Computed values

formula; space group; case; measured; theory; remark; result
β-boron oxide; Cmc2₁; -; -; r²SCAN; -; net magnetization 0.00 Bohr magnetons per atom
CsSrDySe3; P21/c; -; -; r²SCAN; 4f moments left out; net magnetization 0.00 Bohr magnetons per atom
MgHgTe2; F-43m; -; -; r2SCAN+rVV10; -; "crystallographic density Dx 5.85 g/cm^3; formation energy with respect to competing phases 12 meV atom⁻¹; cohesive energy 2.48 eV atom⁻¹"
SrZnSi; P-6m2; -; SrZnSi (Ni2In type, P63/mmc): density = 4.13 g/cm³ (direct density measurement); revTPSS; -; "crystallographic density Dx 4.25 g/cm^3; DOS at the Fermi level 0.40 per eV per atom"
Y₄Ga₂O₉; P2₁/c; -; -; HSE; -; heat of formation -3.14 eV atom⁻¹
brookite TiO2; Pbca; -; -; r²SCAN; -; O vacancy formation energy E_vac at the surface 4.58 eV
La3Mg4Cd4Hf2Ta3O24; P1; -; -; HSEsol; -; net magnetization 0.00 Bohr magnetons per atom
AlTe (aluminum monotelluride); C2/m; -; -; DD-RSH-CAM with spin-orbit coupling; -; theoretical energy by which the lowest direct gap exceeds the band gap with the DD-RSH-CAM functional 0.20 eV
AlGeAsO6; P42nm; (100) surface; -; HSE06, as a correction to r2SCAN+rVV10; -; "IP (HSE06) 9.56 eV; electron affinity χ of the lowest-energy surface calculated with HSE06 5.56 eV"
ThTe (thorium monotelluride); Fm-3m; -; -; r²SCAN; -; heat of formation -1.17 eV atom⁻¹
Eu₃Al₂Si₃O₁₂; Ia-3d; -; -; r²SCAN; -; "elastic shear modulus 90 GPa; tensile modulus 228 GPa"
Fe2VAl; I4/mmm; -; -; r²SCAN; -; compression modulus 238 GPa
R-niobium pentoxide; -; -; -; HSE06 (on a learned potential's structures, which DFT didn't relax again where its forces were small, with any size correction from that potential's own relaxations, and in HSE06's lattice); -; HSE06 3D percolation barrier for interstitial H migration 0.78 eV
MnCo₄Al₅; R-3m; species: O2; -; r²SCAN; -; "exothermicity of the O₂ uptake reaction 10.29 eV per molecule; first-step gravimetric O₂ capacity 5.6 %"
Ba₃BiO₅; P2₁; -; -; r2SCAN+rVV10; -; theoretical band-gap energy 0.83 eV
NaNbTe2; P63/mmc; -; -; r2SCAN+rVV10; -; "elastic shear modulus 33 GPa; tensile modulus 82 GPa"
Ti₂TaMnCo₄; P4/mmm; (1 0 0) face; -; r²SCAN; -; surface energy per unit area 2.47 J/m2
NaSr₃SiS₃; P-1; -; -; r²SCAN; -; "elastic shear modulus 21 GPa; tensile modulus 53 GPa"
La2AlRhO6; P21/c; -; -; r²SCAN; -; atomic volume 11.7 Å3/atom
Nd₇B₈C₈TeSeS₃; Aea2; -; -; r2SCAN+rVV10; -; atomic volume 15.1 Å3/atom
RbBiS₂; R-3m; (10-14) face; -; r2SCAN+rVV10; -; surface energy per unit area 0.32 J/m2
BiAl₃Te₆; P-31m; -; -; HSE; -; theoretical band-gap energy 1.39 eV
Ti6Co7Al16; Fm-3m; (311) surface; -; r²SCAN; -; surface energy per unit area 2.16 J/m2
Be4ThN4; I41/amd; -; -; r²SCAN; -; compression modulus 186 GPa